Simulation summary

formula, case, method, remark, "EB(Si 2p, with defect) − EB(Si 2p, same atom without defect) [eV]"
SiO2 on Si(111), Si atom (bonded to 4 Si at 2.36 to 2.42 Å; 2.4 Å from the defect's centre; 1.5 Å into the Si from the interface) at a Si vacancy (charge 0; 0.9 Å into the Si from the interface) in a stack, HSE06 ΔSCF, atoms' shifts narrowly missed their lab check; one small model of the interface; the frozen core made Si's shifts 12% too large in test molecules, -0.02